| Crystal | Space group | System | Theory | Remark | Result |
|---|---|---|---|---|---|
| PdCo₃GeSi | Pmma | - | GGA-PBE | - | density of states N(E) averaged over approximately E_F ± 0.4 eV 0.921 states/eV per atom; spin polarization near the Fermi level -21.52 %; largest on-site spin moment 1.104 Bohr magnetons |
| MnPtAs | F-43m | no spin | LDA | doubtful | density of states N(E) averaged over approximately E_F ± 0.4 eV 2.350 states/eV per atom |
| W2Co2CS | Pmn21 | - | PW91 | - | density of states N(E) averaged over approximately E_F ± 0.4 eV 0.633 states/eV per atom |
| Mn₂Fe₂PdNi₁₁ | Amm2 | +2% biaxial strain in the (100) plane, other dimensions held | GGA-PBEsol | - | density of states N(E) averaged over approximately E_F ± 0.4 eV 0.851 states/eV per atom; spin polarization near the Fermi level -27.95 %; largest on-site spin moment 3.373 Bohr magnetons; elastic strain energy 11.74 meV per atom; ⟨σ_∥⟩ (tension positive) 8.195 GPa |
| Pb5Ge11 | P3m1 | - | GGA-PBEsol | - | density of states N(E) averaged over approximately E_F ± 0.4 eV 0.242 states/eV per atom |
| Ru₁₁Rh | Amm2 | +1.2% biaxial strain in the (010) plane | GGA-PBEsol | - | density of states N(E) averaged over approximately E_F ± 0.4 eV 0.845 states/eV per atom; elastic strain energy 8.537 meV per atom; ⟨σ_∥⟩ (tension positive) 8.261 GPa |
| Co2Ni3Si10 | Immm | +2% biaxial strain in the (001) plane | GGA-PBEsol | - | density of states N(E) averaged over approximately E_F ± 0.4 eV 0.197 states/eV per atom; elastic strain energy 10.02 meV per atom; ⟨σ_∥⟩ (tension positive) 6.059 GPa |
| Fe₅CoNi₂B₈ | Pm | +2% uniaxial strain along [100] | WC | - | density of states N(E) averaged over approximately E_F ± 0.4 eV 0.625 states/eV per atom; spin polarization near the Fermi level -47.31 %; largest on-site spin moment 1.058 Bohr magnetons |